At the DFT-r2SCAN level, Hf2Be3Ga in R-3m (no spin) shows a bulk modulus of 127 GPa.

At the DFT-PBE level, AsNiV in Pnma shows a bulk modulus of 176 GPa.

According to DFT-r2SCAN, BeHfRh6Sc in F-43m has a bulk modulus of 211 GPa.

At the DFT-r2SCAN level, CuP5Zr4 in P-3m1 shows a bulk modulus of 124 GPa.